DFT results

C17H19NO3 in P21 / r²SCAN+rVV10 / hole mass (along b): 6.3 m_e